Calculated properties

With HSE06 ΔSCF on r2SCAN geometries, we obtain for a hydroxyl's O at an O vacancy holding two H (charge +2) in amorphous In-Ga-Zn-O (In:Ga:Zn = 5:1:6) (remark: a learned potential made the glass; some sites include a lasting rearrangement of the glass) a dispersion (1 s.d.) of oxygen 1s core-level shifts among 7 sites of 0.32 eV.

Calculations on the O atom (of those within 4 Å) whose 1s level changes most at an O vacancy holding one H (charge +1) in gallium zinc oxide (amorphous, 1 Ga per 2 Zn) with HSE06 ΔSCF on r2SCAN geometries (remark: not checked against measurements; a learned potential made the glass; some sites include a lasting rearrangement of the glass) yield a dispersion (1 s.d.) of oxygen 1s core-level shifts among 21 sites of 0.36 eV.

Calculations on the O atom (of those within 4 Å) whose 1s level changes most at an O vacancy holding one H (charge +1) in amorphous In-Zn oxide (In:Zn = 1:3) with LAK ΔSCF on r2SCAN geometries (remark: not checked against measurements; a learned potential made the glass; some sites aren't minima in HSE06; some sites include a lasting rearrangement of the glass) yield a dispersion (1 s.d.) of oxygen 1s core-level shifts among 21 sites of 0.32 eV.

Calculations on a hydroxyl's O at interstitial H (charge -1; with two electrons trapped on metals) in amorphous In-Ga-Zn-O (In:Ga:Zn = 10:1:1) with r2SCAN ΔSCF (remark: a learned potential made the glass; most sites may ionize in a larger cell; some sites aren't minima in HSE06; most sites include a lasting rearrangement of the glass; most sites are probably less stable than at charge +1) yield a dispersion (1 s.d.) of oxygen 1s core-level shifts among 30 sites of 0.46 eV.